compound, symmetry, system, functional, remark, result
ordered Sn0.5Ge0.5O2, I41md, -1.5% biaxial strain in the (001) plane, revPBE+D3, -, "hole mass (harmonic mean over directions) 1.416 m_e; energy relative to the unstrained cell 4.429 meV/atom; mean in-plane stress, positive in tension -4.261 GPa"
defect chalcopyrite CdGa2Se4, I-4, +1.5% biaxial strain in the (001) plane, DFT (r2SCAN), doubtful, hole mass (harmonic mean over directions) 0.395 m_e